Computed values

a mean-field microkinetic model on optB88-vdW//rev-vdW-DF2 (worse than guessing on published processes) predicts that thermal ALD of TiSi2 on Si/Ti-terminated C54-TiSi2(131) (axes a < b < c) from Ti(CH3CH(CH3)O)4, then SiHCl3, then H2 (doses: 10 Pa for 2 s then 100 Pa for 10 s then 100 Pa for 10 s, with 5 s purges) (remark: this model missed its lab check; growth from the precursor alone may be false; the model has no sink for the precursor's carbon, so any that stays limits growth; some by-products' volatility is assumed; saturation is unsure, as dense layers rebuild the surface; no growth of TiSi2, with solid SiC favoured; that may be false, as this functional puts deposition too far uphill) has a net Si GPC at 100 °C of -0.020 atoms/nm², a net Ti GPC at 100 °C of 0.00 atoms/nm², a net Si GPC at 200 °C of 0.0068 atoms/nm² and a net Ti GPC at 200 °C of 0.00 atoms/nm².
a mean-field microkinetic model on r2SCAN+rVV10//rev-vdW-DF2 (worse than guessing on published processes) predicts that the Ti(N(CH3)2)4-then-SiH3Cl thermal ALD process for TiSi on Si-terminated TiSi(210) (axes b < c < a) (doses: 10 Pa for 2 s then 100 Pa for 10 s, with 5 s purges) (remark: this model missed its lab check; growth from the precursor alone may be false; the model has no sink for the precursor's carbon, so any that stays limits growth; saturation is unsure, as dense layers rebuild the surface; no growth of TiSi, with solid SiC favoured; that may be false, as this functional puts deposition too far uphill; the precursor alone deposits more if its residues can form a compound; not yet steady) has a net Si GPC at 300 °C of 0.12 atoms/nm², a net Ti GPC at 300 °C of 0.062 atoms/nm², a net Si GPC at 400 °C of 0.078 atoms/nm² and a net Ti GPC at 400 °C of 0.039 atoms/nm².